| formula | system | theory | remark | result |
|---|---|---|---|---|
| amorphous InGaZnO4 of low density (4.75 g/cm³) | O atom (bonded to 2 Ga and 1 Zn; 2.84 Å from the defect) at an O vacancy holding two H (charge +2; as one H on metal and a hydroxyl; the missing O was bonded to 2 In, 1 Ga and 1 Zn; nearest metals Ga at 1.9 Å, In at 2.2 Å, In at 2.6 Å, Zn at 2.6 Å and Zn at 3.5 Å) | LAK on r²SCAN geometries | such values missed their lab check; a learned potential made the glass | ¹⁷O C_Q 4.70 MHz |
| ethylenediamine-assisted hydrolysis of the Si–Ge bond in Si(GeH₃)(OH)₂-GeH₃ (SiGe cluster model) in aqueous solution | 3 additional explicit H₂O, etchant at 1 mol L⁻¹, associative reaction path | LC-ωPBE-D3(BJ)/SMD//B3LYP-D4 | this method missed its lab check; in ωB97M-V/SMD it lies below a neighboring minimum, so is no barrier from that side | Gibbs energy of the Si–Ge cleavage/H-transfer transition state TS2 at 25 °C relative to the reactants at infinite separation 39.2 kJ/mol |
| single gas-phase pair of neutral Ti and Sr atoms | pair energy minus the sum of the isolated-atom energies, lowest state found | scalar-relativistic Hartree-Fock | not checked against measurements | interaction potential at an internuclear distance of 0.6 Å 844.7 eV; interaction potential at an internuclear distance of 0.7 Å 520.5 eV; interaction potential at an internuclear distance of 0.8 Å 327.5 eV; interaction potential at an internuclear distance of 0.9 Å 209.0 eV; interaction potential at an internuclear distance of 1 Å 136.9 eV; interaction potential at an internuclear distance of 1.1 Å 91.78 eV |
| HCOO adsorbed on (0001)-oriented ruthenium after prior adsorption of 1.9 C₅H₅ groups per nm² | 1.59 nm² surface supercell | RPBE//rev-vdW-DF2 | the same calculation in rev-vdW-DF2 missed its lab check on clean surfaces | formation energy referenced to gas-phase H₂O, CH₄ and H₂ 1.53 eV |